Calculated properties

Compound, System, Method, Remark, Gibbs free energy barrier at 80 °C (largest rise from the reactants or any preceding minimum) [kJ/mol], lg(k/s⁻¹) per bond from Eyring theory in pure H2O at 80 °C, Gibbs free energy barrier at 160 °C (largest rise from the reactants or any preceding minimum) [kJ/mol], lg(k/s⁻¹) per bond from Eyring theory in pure H2O at 160 °C
the aqueous cleavage of the Si-O bond of Si(OH)2F-OSi(OH)3 (a cluster model of SiO2) by water, "1 further explicit water, in pure water, associative path", ωB97M-V/SMD//B3LYP-D4, this method missed its lab check; the change with temperature is unreliable, 86.9, 0.0, 102.4, 0.6